Simulation summary

formula; space group; theory; calculated smallest direct gap [eV]
MgCdZn2Te4; P3m1; HISS; 2.366
MgZn4Se4Te; Cm; PBEsol; 1.169